First-principles data

NbV3C2 [Imma], (031) surface
functional: r2SCAN+rVV10
work function: 4.25 eV